DFT results

Calculations on ordered Sn0.3Ge0.3Si0.4 (Imm2, no. 44) with LDA (remark: doubtful: it includes the strain energy of another functional's geometry) yield a mixing enthalpy with respect to Imm2 Ge3Si2 and Imm2 Sn3Si2 of 18.75 meV atom⁻¹.